Simulation summary

Q: What does HSE06 give for Sr$_{3}$Cu$_{2}$Ga$_{7}$ (C2/m, #12) (remark: doubtful: it includes the strain energy of another functional's geometry)?
A: The E$_{form}$ is -0.35 eV atom⁻¹.

Task: estimate the HISS result for Ba$_{3}$ScFe$_{2}$O$_{9}$ (P$\bar{3}$m1, #164).
Answer: highest spin moment of any atom 3.551 Bohr magnetons

Q: What does LDA give for a neutral C vacancy (site 3 of 3) in SnSi5C3Ge3 (Pmm2) (48-atom cell)?
A: The density of electronic states g(E) within roughly 0.4 eV on either side of the Fermi level is 0.165 states/eV per atom.

Task: estimate the PBEsol+DMFT result for Ti$_{2}$GeN (R$\bar{3}$m, #166).
Answer: maximum dynamically screened moment of a d shell in the paramagnetic state 0.138 Bohr magnetons, largest unscreened (instantaneous) d-shell local moment 1.560 Bohr magnetons and mass enhancement m*/m 1.201

Q: What does HSEsol give for LaNi$_{2}$Ga (P6$_{3}$/mmc, #194)?
A: The calculated electronic band gap is 0.00 eV.

Q: What does HSE06 give for the (110) facet of La$_{3}$AuS$_{6}$ (P$\bar{1}$, #2) (3.6 Å film)?
A: The calculated electronic band gap is 1.86 eV.

Q: What does r²SCAN+D3(BJ)-ATM give for Sr2ZnGeN (P21/m)?
A: The density of electronic states g(E) within roughly 0.2 eV on either side of the Fermi level is 0.519 states/eV per atom.

Q: What does vdW-DF3-opt2 give for the (110) surface of IrGaGe2 (Cmcm) (3.6 Å film) (remark: doubtful)?
A: The density of electronic states g(E) within roughly 0.2 eV on either side of the Fermi level is 0.349 states/eV per atom.

Task: estimate the r²SCAN result for Hg on the Al site (HgAl) in antiperovskite Y$_{3}$AlC (1 in 8) (remark: doubtful).
Answer: net spin magnetization integrated over the cell 0.455 Bohr magnetons and highest spin moment of any atom 0.100 Bohr magnetons

Task: estimate the r²SCAN result for neutral antisite Ga on the Fe sublattice (GaFe) in FeInGaO$_{4}$ (Imma, #74) (28-atom cell, from the pure elements).
Answer: E$_{form}$ 0.01 eV

Q: What does r²SCAN give for Se on the P site (SeP) (site 4 of 7) in Al$_{6}$BP$_{7}$ (R3m, #160) (1 in 21)?
A: The a is 3.797 Å, the cell length c is 65.45 Å, the doped-site bond distance d$_{avg}$, averaged over the 4 nearest neighbours is 2.498 Å and the relative variation of the volume per atom is 0.387 %.

Q: What does PBEsol give for a slab cut parallel to the (10$\bar{1}$0) plane of AuCu$_{5}$ (about 12 Å thick ({11-20} on the underlying hexagonal axes))?
A: The density of electronic states g(E) within roughly 0.2 eV on either side of the Fermi level is 0.293 states/eV per atom.

Q: What does r²SCAN+rVV10 give for a neutral Ni vacancy (VNi) (next to 6 Cu, 2 Ga and 4 Ni) in Ni$_{3}$Cu$_{2}$Ga (Cmmm, #65) (36-atom cell)?
A: The density of electronic states g(E) within roughly 0.4 eV on either side of the Fermi level is 0.651 states/eV per atom.

Task: estimate the GAM result for YPd$_{6}$Sb$_{4}$ (P$\bar{6}$m2, #187).
Answer: density of electronic states g(E) within roughly 0.4 eV on either side of the Fermi level 0.469 states/eV per atom

Task: estimate the HSE06+D3(BJ) result for TiZrTaSe$_{6}$ (R3, #146) (remark: doubtful: it includes the strain energy of another functional's geometry).
Answer: E$_{form}$ -1.20 eV atom⁻¹

Q: What does PBEsol give for Ge substituting for Nb in sulvanite Cu3NbTe4 (P-43m) (1 in 4)?
A: The calculated HOMO-LUMO energy gap ΔE$_{HL}$ is 0.000 eV.